Calculated properties

Bi3CrO7 (bismuth chromium oxide) (C2221) / r2SCAN+U / a-axis hole mass mh,a: 1.8 m0 / mh* (∥ b): 4.7 m0 / effective mass of holes in the c direction: 6.5 m0
CaHfO6Te (P-31c) / r2SCAN meta-GGA / single-crystal elastic constant C11: 251 GPa / single-crystal elastic constant C12: 121 GPa / single-crystal elastic constant C13: 56.4 GPa / single-crystal elastic constant C33: 106 GPa / single-crystal elastic constant C44: 45.4 GPa / single-crystal elastic constant C15: 9.4 GPa
TlMnCrO6 (thallium manganese chromium oxide) (C2) / r2SCAN+U / E_f: -1.5 eV per atom
Na2SrV2O7 (R32) / r2SCAN meta-GGA / modulus of the strontium nuclear quadrupole coupling e²Qq/h: 29.0 MHz / frequency of the uppermost Sr NQR line: 4.83 MHz / vanadium electric field gradient (Vzz): 2.71 ×10²¹ V/m² / (Vxx − Vyy)/Vzz at the V site: 0.00 / modulus of the vanadium nuclear quadrupole coupling e²Qq/h: 3.41 MHz / frequency of the uppermost V NQR line: 0.731 MHz
intermetallic La2MnIr4Ga3 (P-4m2) / r2SCAN meta-GGA / n(La 5d) per atom summed over filled states: 2.0 / EF-referenced center of mass of the occupied La 5d partial DOS: -2.95 eV / n(La 4f) per atom summed over filled states: 0.2 / EF-referenced center of mass of the occupied La 4f partial DOS: -2.03 eV / n(Mn 3d) per atom summed over filled states: 5.5 / EF-referenced center of mass of the occupied Mn 3d partial DOS: -3.09 eV
intermetallic CaSc2Ru (P4/mmm), Mössbauer hyperfine parameters of 99Ru / r2SCAN meta-GGA / Ru Mössbauer isomer shift with respect to ruthenium metal: 0.03 mm/s / Ru Mössbauer quadrupole coupling constant e²qQ: 0.41 mm/s / ruthenium electric field gradient (Vzz): 5.28 ×10²¹ V/m² / (Vxx − Vyy)/Vzz at the Ru site: 0.00
CsScUS5 (cesium scandium uranium sulfide) (Cmcm) / HSE06 hybrid DFT / theoretical band gap: 2.4 eV
Ca2PdPt4Ge3 (P-4m2) / r2SCAN meta-GGA / modulus of the palladium nuclear quadrupole coupling e²Qq/h: 57.4 MHz / frequency of the uppermost Pd NQR line: 17.2 MHz
C15H15MnN4O5 (P-1) / r2SCAN+rVV10 / n(Mn 3d) per atom summed over filled states: 5.8 / manganese 3d band centre (filled states only, valence band top at zero): -1.47 eV / n(C 2p) per atom summed over filled states: 2.6 / carbon 2p band centre (filled states only, valence band top at zero): -5.25 eV / n(O 2p) per atom summed over filled states: 4.5 / oxygen 2p band centre (filled states only, valence band top at zero): -4.99 eV
intermetallic Sc3TaPd12 (P4/mmm) / r2SCAN meta-GGA / single-crystal elastic constant C11: 254 GPa / single-crystal elastic constant C12: 132 GPa / single-crystal elastic constant C13: 135 GPa / single-crystal elastic constant C33: 249 GPa / single-crystal elastic constant C44: 98.9 GPa / single-crystal elastic constant C66: 104 GPa
Na3CoF6 (P21/c) / r2SCAN+U / theoretical band gap: 2.5 eV
α-Si3Ta5 / r2SCAN meta-GGA / n(Ta 5d) per atom summed over filled states: 4.2 / EF-referenced center of mass of the occupied Ta 5d partial DOS: -2.99 eV / n(Si 3p) per atom summed over filled states: 2.9 / EF-referenced center of mass of the occupied Si 3p partial DOS: -4.50 eV